crystal  space group  case  method  remark  result
AlPd2SbZr2  I-42d  -  PET-OMat-S (machine-learned potential)  without LO-TO splitting  ω_max(Γ) 285 cm-1
Hf2PdPt  Cmmm  -  MACE-MPA-0 (machine-learned potential)  -  formation energy -0.83 eV atom⁻¹
PtRu2  Immm  -  hybrid DFT (HSE06)  -  minimum optical phonon frequency ω_min at the Γ point (imaginary modes negative) 127.5 cm-1
ordered Mg0.5Cd0.5O  R3m  at 8 GPa  DFT (r2SCAN)  doubtful  total (electronic + ionic) dielectric constant 7.1